Simulation summary

In$_{2}$Si$_{2}$S$_{3}$O$_{3}$ (space group P1), uniaxially strained by +2% along [001], zero transverse strain | B3PW91 | calculated band gap E$_{g}$ 3.09 eV
MgLuNO (space group Pmma) | BEEF-vdW (remark: without LO-TO splitting) | ω$_{max}$(Γ) 533 cm-1
RbAgNa$_{2}$SeS (space group Imm2) | r²SCAN | cell volume per atom 26.2 Å³ per atom
MgYPdAu (space group F$\bar{4}$3m) | GGA-PBEsol | cell volume per atom 19.2 Å³ per atom
C2INO (space group P-1) | rVV10 | bulk elastic modulus 9 GPa
Y2MnRe3Al4C2 (space group Fmmm), on the lattice of Y2MnFe3Al4C2 | MACE-MPA-0 (machine-learned potential) | softest optical mode frequency at q = 0 (negative if unstable) -27.57 cm-1
AlSiS (space group R$\bar{3}$m), 4 GPa | r2SCAN+D3(BJ) | cell parameter a 3.635 Å | lattice parameter c 31.12 Å | ρ 2.438 g cm⁻³ | mean NN distance 2.293 Å | shortest S–neighbor distance in the first coordination shell 2.306 Å | longest S bond length in the first coordination shell 2.306 Å
ordered Cd$_{0.2}$Hg$_{0.2}$Zn$_{0.6}$Te (space group R3m) | GGA-PBEsol | softest optical mode frequency at q = 0 (negative if unstable) 20.13 cm-1 | lattice thermal conductivity perpendicular to the c axis at room temperature 3.085 W m⁻¹ K⁻¹
Ca$_{2}$Rh$_{3}$As (space group R$\bar{3}$m) | HSE | formation energy -0.82 eV/atom
CrC (space group Fm-3m), +0.8% biaxial strain in the (110) plane | HSE | calculated band gap E$_{g}$ 0.00 eV
HfTeF2 (space group R3m) | PBEsol+D3(BJ)+SOC | softest optical mode frequency at q = 0 (negative if unstable) 129.7 cm-1
Hf$_{4}$Ti$_{4}$BiAsSb$_{2}$ (space group Amm2) | r²SCAN | electronic density of states near the Fermi level (within about 0.4 eV) 0.612 states/eV per atom | highest phonon frequency at q = 0 for the cell used in the calculation 316.6 cm-1
MgTiCuZn (space group F$\bar{4}$3m) | OFR2 | electronic density of states near the Fermi level (within about 0.2 eV) 0.521 states/eV per atom | average Fermi velocity 4.203 10⁵ m/s
InGa$_{5}$BAs$_{7}$ (space group R3m), -1.5% [0001] uniaxial strain | GGA-PBEsol | cell volume per atom 21.9 Å³ per atom
rammelsbergite (NiAs$_{2}$) (space group Pnnm) | r²SCAN (remark: doubtful: two programs disagree under PBEsol) | mean ρ$_{0}$ × λ over crystal directions 16.80 10⁻¹⁶ Ω m²
SrZn2F6 (space group C2/m), -2.4% biaxial strain in the (001) plane | SevenNet-l3i5+D3(BJ) (machine-learned potential) | strain energy per atom 5.000 meV atom⁻¹ | average of the two in-plane principal stresses (tension taken as positive) -2.242 GPa